formula & space group & theory & remark & relative energy E_rel (reference: Cm structure) [meV/atom] \\
\hline
tantalum oxide (Ta2O5) & Pmmn & LAK & doubtful: it includes the strain energy of another functional's geometry & -69.28 \\
Cd2SeTe & P3m1 & MACE-MPA-0+D3(BJ) (machine-learned potential) & - & 3.52 \\
high quartz (SiO2) & - & DFT-LDA & doubtful: it includes the strain energy of another functional's geometry & -11.13 \\
gallium aluminum nitride (GaAlN2) & P3m1 & DFT (PBEsol) & - & 1.84 \\